First-principles data

- NH2 adsorbed on Ir(211) precovered with 1.6 hfac per nm², 1.82 nm² cell, hfac: hexafluoroacetylacetonate: RPBE//rev-vdW-DF2 (remark: the same calculation in rev-vdW-DF2 missed its lab check on clean surfaces; the clean surface's cell may differ in width) change in E_ads with respect to the pristine surface (positive = less strongly bound) -0.05 eV
- MoO2Br2 on the CH3-modified Mo3Si(110) slab (silicon termination, initial CH3 surface density 7.4 per nm²), lateral cell area: 1.35 nm²: RPBE//rev-vdW-DF2 (remark: the same calculation in rev-vdW-DF2 missed its lab check on clean surfaces; the surface itself rearranges; the layer rearranges into a higher form than its reference, and a lower one may exist; it may split as it lands; the layer has a lower arrangement that the search missed) change in E_ads with respect to the pristine surface (positive = less strongly bound) 3.95 eV
- adsorbed SiH2Cl2 on Si-terminated TaSi2(10-12) carrying 15.7 pre-adsorbed F per nm², lateral cell area: 1.53 nm²: rev-vdW-DF2 (remark: this method missed its lab check on clean surfaces; the surface itself rearranges; the layer rearranges into a lower form than its reference; it may split as it lands; an adsorbed state may be short-lived; the search may have missed a lower arrangement of the layer; may include a further rebuilding of the surface; it binds differently on the clean surface) change in E_ads with respect to the pristine surface (positive = less strongly bound) 0.54 eV
- AlH(CH3) adsorbed on Al-terminated RuAl(100) precovered with 1.9 dmbd per nm², 1.61 nm² cell, dmbd: 2,3-dimethylbutadiene: rev-vdW-DF2 (remark: this method missed its lab check on clean surfaces; the program warned about an electronic state; the clean surface's cell may differ in width) change in E_ads with respect to the pristine surface (positive = less strongly bound) -0.28 eV
- HI adsorbed on Al-terminated θ-CuAl2(001) precovered with 6.8 I per nm², 1.46 nm² cell: rev-vdW-DF2 (remark: this method missed its lab check on clean surfaces; an adsorbed state may be short-lived) change in E_ads with respect to the pristine surface (positive = less strongly bound) 0.08 eV
- SiH3CH3 adsorbed on Si-terminated IrSi(011) (axes b < a < c) precovered with 8.9 CH3 per nm², lateral cell area: 1.57 nm²: RPBE//rev-vdW-DF2 (remark: the same calculation in rev-vdW-DF2 missed its lab check on clean surfaces; the layer rearranges into a lower form than its reference; it may split as it lands) change in E_ads with respect to the pristine surface (positive = less strongly bound) 0.01 eV
- Mo(CH2CHCH2)Cp(CO)2 adsorbed on Mo(321) precovered with 1.8 (Cp) per nm², 1.67 nm² cell: optB88-vdW//rev-vdW-DF2 (remark: the same calculation in rev-vdW-DF2 missed its lab check on clean surfaces; an adsorbate's ring lies on the surface, and has nearly left its metal; it may split as it lands; an adsorbed state may be short-lived) change in E_ads with respect to the pristine surface (positive = less strongly bound) 0.40 eV
- AlH(CH3)2 on Al/Ni-terminated NiAl(110) with preadsorbed Cp (3.7 nm⁻²), lateral cell area: 1.64 nm²: optB88-vdW//rev-vdW-DF2 (remark: the same calculation in rev-vdW-DF2 missed its lab check on clean surfaces; the layer rearranges into a higher form than its reference, and a lower one may exist; the clean surface's cell may differ in width) change in E_ads with respect to the pristine surface (positive = less strongly bound) 0.38 eV
- Ti(N(CH3)2)2Cl2 adsorbed on Al-terminated Al3Ti(110) precovered with 8.6 Cl per nm², 1.4 nm² cell: rev-vdW-DF2 (remark: this method missed its lab check on clean surfaces; the surface itself rearranges; may include a further rebuilding of the surface; the layer is metastable; it binds differently on the clean surface) change in E_ads with respect to the pristine surface (positive = less strongly bound) 1.53 eV
- MoH2Cp2 adsorbed on Si-terminated tetragonal MoSi2(112) precovered with 6.1 Cl per nm², lateral cell area: 1.65 nm²: r2SCAN+rVV10//rev-vdW-DF2 (remark: the same calculation in rev-vdW-DF2 missed its lab check on clean surfaces; the surface itself rearranges; includes a transfer of charge that depends on the cell, and is probably overstated; an adsorbed state may be short-lived; the search may have missed a lower arrangement of the layer; may include a further rebuilding of the surface; it binds differently on the clean surface) change in E_ads with respect to the pristine surface (positive = less strongly bound) 0.43 eV
- Ta(CH3)3Cl2 adsorbed on Al-terminated Al3Ta(110) precovered with 7.2 CH3 per nm², 1.4 nm² cell: optB88-vdW//rev-vdW-DF2 (remark: the same calculation in rev-vdW-DF2 missed its lab check on clean surfaces; the layer has a lower arrangement that the search missed; it binds differently on the clean surface) change in E_ads with respect to the pristine surface (positive = less strongly bound) 0.17 eV
- O2 on chd-precovered Ru(10-15) (1.2 chd/nm²), 1.69 nm² cell, chd: 1,3-cyclohexadiene: rev-vdW-DF2 (remark: this method missed its lab check on clean surfaces; an adsorbed state may be short-lived; it may split as it lands; the clean surface's cell may differ in width) change in E_ads with respect to the pristine surface (positive = less strongly bound) 0.10 eV
- CH3CH2O on Rh(111) + 2.5 Me-amd/nm² precoverage, 1.57 nm² cell, Me-amd: N,N'-dimethylacetamidinate: RPBE//rev-vdW-DF2 (remark: the same calculation in rev-vdW-DF2 missed its lab check on clean surfaces; the clean surface's cell may differ in width) change in E_ads with respect to the pristine surface (positive = less strongly bound) 0.54 eV
- TiCl4(ads) on TiSi2(111) (C54 phase, Si-terminated, precovered with CH3 at 8.8 × 10¹⁴ cm⁻²), lateral cell area: 1.36 nm²: RPBE//rev-vdW-DF2 (remark: the same calculation in rev-vdW-DF2 missed its lab check on clean surfaces; the surface itself rearranges; an adsorbed state may be short-lived; may include a further rebuilding of the surface; it binds differently on the clean surface) change in E_ads with respect to the pristine surface (positive = less strongly bound) -0.62 eV
- Ni(iPr-dad)2 adsorbed on Ni/Si-terminated NiSi(111) precovered with 3.9 I per nm², 1.54 nm² cell, iPr-dad: 1,4-diisopropyl-1,4-diazabutadiene: r2SCAN+rVV10//rev-vdW-DF2 (remark: the same calculation in rev-vdW-DF2 missed its lab check on clean surfaces; it binds differently on the clean surface) change in E_ads with respect to the pristine surface (positive = less strongly bound) 0.79 eV
- Al(CH3CH(CH2)CH3)3 adsorbed on Al/Sc-terminated Al3Sc(111) precovered with 2.0 acac per nm², 2.03 nm² cell, acac: acetylacetonate: r2SCAN+rVV10//rev-vdW-DF2 (remark: the same calculation in rev-vdW-DF2 missed its lab check on clean surfaces; it binds differently on the clean surface) change in E_ads with respect to the pristine surface (positive = less strongly bound) 0.66 eV
- adsorbed Ru(CO)4 on the mixed Ru/Si-terminated (110) surface of CsCl-type RuSi with a precoverage of 14.4 Si atoms per nm², lateral cell area: 0.97 nm²: rev-vdW-DF2 (remark: this method missed its lab check on clean surfaces; an adsorbed state may be short-lived; it may split as it lands) change in E_ads with respect to the pristine surface (positive = less strongly bound) 1.21 eV
- SiH3N(CH3)2 adsorbed on Si-terminated CoSi2(111) precovered with 3.4 (EtCp) per nm², 1.49 nm² cell: rev-vdW-DF2 (remark: this method missed its lab check on clean surfaces; the layer has a lower arrangement that the search missed; the clean surface's cell may differ in width; it binds differently on the clean surface) change in E_ads with respect to the pristine surface (positive = less strongly bound) 0.61 eV
- Si2H6 on the Si-terminated RhSi(011) surface (MnP type, axes b < a < c) with a precoverage of 8.8 Cl per nm², lateral cell area: 1.58 nm²: optB88-vdW//rev-vdW-DF2 (remark: the same calculation in rev-vdW-DF2 missed its lab check on clean surfaces; an adsorbed state may be short-lived; it binds differently on the clean surface) change in E_ads with respect to the pristine surface (positive = less strongly bound) 0.31 eV
- SiH2I2 on CoSi(100), Co/Si-terminated, precovered with EtCp at 1.9 nm⁻², lateral cell area: 1.56 nm²: RPBE//rev-vdW-DF2 (remark: the same calculation in rev-vdW-DF2 missed its lab check on clean surfaces; it may split as it lands; an adsorbate has partly split; an adsorbed state may be short-lived; the clean surface's cell may differ in width) change in E_ads with respect to the pristine surface (positive = less strongly bound) 0.29 eV
- SiH3SiH2SiH2 on the CH3O-modified NbSi2(10-12) slab (silicon termination, initial CH3O surface density 7.8 per nm²), lateral cell area: 1.53 nm²: RPBE//rev-vdW-DF2 (remark: the same calculation in rev-vdW-DF2 missed its lab check on clean surfaces; the surface itself rearranges; the layer rearranges into a higher form than its reference, and a lower one may exist; an adsorbed state may be short-lived) change in E_ads with respect to the pristine surface (positive = less strongly bound) 2.37 eV
- AlH(CH3)2_ad on the CoAl(110) facet terminated by both Al and Co and already bearing Cl adatoms at an areal density of 6.6 nm⁻², lateral cell area: 0.91 nm²: r2SCAN+rVV10//rev-vdW-DF2 (remark: the same calculation in rev-vdW-DF2 missed its lab check on clean surfaces; an adsorbed state may be short-lived; it may split as it lands; the slab's lower magnetic state isn't used) change in E_ads with respect to the pristine surface (positive = less strongly bound) 0.60 eV